Simulation summary

Task: estimate the anisotropic Eliashberg theory in r²SCAN result for TlPtPd2 (space group I4/mmm).
Answer: Tc within anisotropic Migdal-Eliashberg theory at the r2SCAN level 0.0 K

Q: What does at 1064 nm, r²SCAN carried to HSE06's gap by Miller's rule give for Rb2KTeO3F (space group Cm) (wavelength: 1064)?
A: The effective nonlinear coefficient d_eff at 1064 nm in the optimum phase-matching direction is 0.77 pm/V, the squared phase-matched non-linear coefficient over refractive index cubed at 1064 nm is 0.149 pm²/V², the powder SHG coefficient at 1064 nm is 0.64 pm/V and the maximum SHG coefficient d for parallel pump and harmonic polarizations at 1064 nm is 0.97 pm/V.

Task: estimate the PBEsol with the coupling to phonons result for SnCuMg (space group F-43m).
Answer: linear specific heat coefficient 2.98 mJ/(mol K²)

Q: What does r²SCAN give for LiReGa2 (space group Fm-3m)?
A: The magnetic moment per atom is 0.00 μ_B/atom.